Calculated properties

With r²SCAN, we obtain for La₃BiO₂ [I4/mmm, No. 139] a Vzz(Bi) of 22.3 ×10²¹ V/m², an EFG asymmetry parameter η at the Bi site of 0.00, an abs(CQ) for Bi of 227 MHz, a highest-frequency Bi NQR line of 37.8 MHz, a Vzz(O) of -1.09 ×10²¹ V/m² and an EFG asymmetry parameter η at the O site of 0.00. Calculations on Pd2P2O7 [C2/c] with r²SCAN yield a cell volume per atom of 12.7 Å3/atom. Calculations on Cs₂Zn₃AcF₁₂ [R3̄m, No. 166] with r²SCAN yield a Zn atomic magnetic moment μ(Zn) of 0.12 μB. Calculations on Ca4Ni3Bi8 [P-4m2] with r2SCAN+rVV10 yield a volume-normalised absorption cross-section of a small spherical particle in water over 400–700 nm of 28 μm²/μm³ and a volume-normalised absorption cross-section of a small spherical particle in water over 700–1350 nm of 5.4 μm²/μm³.